Simulation summary

Task: estimate the DFT-PBEsol result for AgF (space group Pm-3m) (-2% biaxial strain in the (001) plane) (remark: doubtful).
Answer: density of states within about 0.2 eV of the Fermi level 0.147 states/eV per atom

Task: estimate the DFT (LDA) result for YTiO3 (space group R3c).
Answer: density of states within about 0.2 eV of the Fermi level 0.428 states/eV per atom, spin polarisation near the Fermi level 41.53 % and largest spin moment on one atom 0.543 μB
In the lab, YTiO3 (Pnma) shows an ordered moment of 0.77 μB (powder, for Ti, low temperature, neutron diffraction).